Simulation summary

| Crystal | System | Functional | Remark | Log10 of the forward rate constant in s⁻¹ (200 °C) | Log10 of the forward rate constant in s⁻¹ (300 °C) | Log10 of the forward rate constant in s⁻¹ (400 °C) |
|---|---|---|---|---|---|---|
| reaction Rh(MeCp)(chd)* → Rh(chd)* + (MeCp)* on Rh(211) precovered with 1.7 (MeCp) per nm² | 1.78 nm² cell, chd: 1,3-cyclohexadiene | harmonic transition-state theory on optB88-vdW//rev-vdW-DF2 | the same calculation in rev-vdW-DF2 missed its lab check on clean surfaces' barriers; an adsorbed state may be short-lived; the layer has a lower arrangement that the search missed; the barrier may be far too high, as the top wasn't joined to the reactant; no saddle, as the path falls straight to the products; may be too fast, as any rise to the separated fragments isn't counted | 7.8 | 8.6 | 9.2 |
| the reaction N2O* → NO* + N* on Ru(0001) precovered with 9.8 CO per nm² | 1.02 nm² cell | harmonic transition-state theory on RPBE//rev-vdW-DF2 | the barrier may be too high, as the path starts above the reactants' lowest state; the reactant is unbound in this method, so this means little | 6.0 | 7.1 | 7.8 |
| reaction Ir(cyclo[CCH2CH2CHCHCH2CH2CH])(Cp)* → Ir(Cp)* + cyclo[CCH2CH2CHCHCH2CH2CH]* on Ir(111) | - | harmonic transition-state theory on optB88-vdW//rev-vdW-DF2 | the same calculation in rev-vdW-DF2 missed its lab check on barriers; an adsorbate's ring lies on the surface, and has nearly left its metal; no saddle was found on the path | 0.5 | 3.0 | 4.8 |
| reaction MoH2Cp2* → MoHCp2* + H* on Mo(110) precovered with 10.3 CO per nm² | periodic surface cell of 1.75 square nanometres | harmonic transition-state theory on RPBE//rev-vdW-DF2 | an adsorbate's ring lies on the surface, and has nearly left its metal; an adsorbed state may be short-lived; may be too fast, as any rise to the separated fragments isn't counted; the reactant is unbound in this method, so this means little | 5.9 | 7.0 | 7.8 |